hydroxylated m-HfO2(-111) with terminal and bridging OH coverages of 2.3 and 2.3 nm⁻², C atom (in C9H16HfN2; bonded to 3 H and N; one of 3 alike) of the adsorbed product of the step O-Hf(C5H5)(NMe2)2* + O → O-Hf(C5H5)(NMe2)(NMeCH2)* + OH (earlier: HfCp(NMe2)3 binds at O-H and loses NMe2 as HNMe2), surface coverage 0.76 nm⁻² / r2SCAN ΔSCF on r2SCAN+rVV10 geometries (remark: its lab check passed, but had no case like this; the product may have lower forms) / E_B(C 1s) (adsorbate-free surface E_vac = 0, calibrated to one experimental line) 290.30 eV
dried a-SiO2 with strained, exposed Si atoms and 1.4 free OH groups per nm², C atom (bonded to 3 H and Hf) of intact adsorbed HfCp2Me2, surface coverage 0.69 nm⁻² / HSE06 ΔSCF on r2SCAN+rVV10 geometries (remark: its lab check passed, but had no case like this; one small patch, and a learned potential made the glass; the surface is metastable, as it has a lower form; partly dissociated, with a bond stretched by over 18%; at best metastable, as a reacted form is lower) / E_B(C 1s) (adsorbate-free surface E_vac = 0, calibrated to one experimental line) 290.06 eV
surface-hydroxylated m-ZrO2(-111) (4.5 OH_br/nm²), C atom (in C9H17N2O3Zr; bonded to H, 2 C and Zr; one of 5 alike) of the adsorbed product of the step O-Zr(C5H5)(NMe2)2* + O3 → O-Zr(C5H5)(NMe2)(NMeCH2-OOOH)* (earlier: ZrCp(NMe2)3 binds at O-H and loses NMe2 as HNMe2), surface coverage 0.75 nm⁻² / HSE06 ΔSCF on r2SCAN+rVV10 geometries (remark: its lab check passed, but had no case like this; the product may have lower forms) / E_B(C 1s) (adsorbate-free surface E_vac = 0, calibrated to one experimental line) 289.24 eV
amorphous Al2O3 with 7.2 OH groups/nm², C atom (bonded to 3 H and C; one of 3 alike) of intact adsorbed (3-aminopropyl)triethoxysilane, surface coverage 0.45 nm⁻² / r2SCAN ΔSCF on r2SCAN+rVV10 geometries (remark: its lab check passed, but had no case like this; one small patch, and a learned potential made the glass; the surface is metastable, as it has a lower form) / E_B(C 1s) (adsorbate-free surface E_vac = 0, calibrated to one experimental line) 290.35 eV